Computed values

Compound	Symmetry	System	Method	Remark	Conduction-band effective mass [m0]
YAl3O6	R3	+2.4% uniaxial strain along [0001], other dimensions held	DFT-r2SCAN	-	0.45
rhombohedral ZrSi$_5$C$_6$	No. 146	-	DFT-PBE	-	0.49
InAlSb2	R3m	+1.5% biaxial strain in the (0001) plane, other dimensions held	DFT-PBEsol	doubtful: the gap is so narrow that the bands may be inverted	0.02
rhombohedral aluminum gallium oxide (AlGaO$_3$)	No. 161	+3.6% biaxial strain parallel to (0001)	WC	-	0.30
CsSrCl3	Cm	-	DFT (LDA)	-	0.39
orthorhombic zinc indium selenide	No. 40	-	PBE+D3(BJ)	-	0.10
zinc-blende SiGe	-	uniaxially strained by +2% along [111], zero transverse strain	GFN1-xTB (tight binding)	-	0.31
tetragonal SnHf$_2$SiO$_8$	No. 119	-1.5% biaxial strain parallel to (110)	LAK	-	0.58
monoclinic Ga$_5$InP$_3$As$_3$	No. 8	ε$_{biax}$ = -2.25% in the (001) plane, all other strains zero	DFT-PBEsol	-	0.13
monoclinic lanthanum yttriate	No. 8	-	DFT (LDA)	-	1.08
cubic sodium lithium selenide (NaLiSe)	No. 216	-1.5% biaxial strain parallel to (001)	DFT-PBE	-	0.26
monoclinic Mo$_2$SSe$_2$Te	No. 11	+1.2% biaxial strain parallel to (001)	PBE+D3(BJ)	-	0.67
rhombohedral indium scandium nitride (In$_5$ScN$_6$)	No. 146	-	DFT-PBEsol	-	0.10
monoclinic hafnium platinum sulfide (HfPtS$_4$)	No. 10	uniaxially strained by -4.5% along [001], zero transverse strain	revTPSS	doubtful	0.40
rhombohedral lithium tantalum niobium sulfide (Li$_2$TaNbS$_6$)	No. 146	+1% biaxial strain parallel to (0001)	DFT-PBE	-	0.55
tetragonal potassium tantalum niobium oxide (K$_2$TaNbO$_6$)	No. 99	+1% biaxial strain parallel to (001)	vdW-DF-C09	doubtful	0.39